When an O atom (bonded to 1 In and 2 Ga at 1.87 to 2.29 Å) in amorphous InGaZnO4 of low density (4.75 g/cm³) (defect-free, quenched sample 7) is calculated with r2SCAN meta-GGA (remark: such values missed their lab check; a learned potential made the glass), the quadrupole coupling C_Q of ¹⁷O is 5.33 MHz and the field-gradient asymmetry η is 0.55.
We ran transition-state theory on HSE06-D3(BJ)//r2SCAN+rVV10 on RuO4 adsorbed on a full inhibitor layer of octylphosphonic acid (bound by OctPO3H2 + OH* → PC8H18O3* + H2O; 4.1 per nm²), less one molecule per cell, on a-SiO2 with a surface OH coverage of 4.1 per nm² (A = 1.45 nm² per cell) (remark: not checked against measurements; one patch of a glass that a learned potential made; the reference layer relaxed to a lower form; the slab has a lower form; with estimated vibrations) and found that its Arrhenius activation energy of molecular desorption (250 °C) is 0.46 eV, its log10 of the rate constant of molecular desorption in s⁻¹ (150 °C) is 9.9, its log10 of the rate constant of molecular desorption in s⁻¹ (250 °C) is 10.9 and its log10 of the rate constant of molecular desorption in s⁻¹ (350 °C) is 11.6.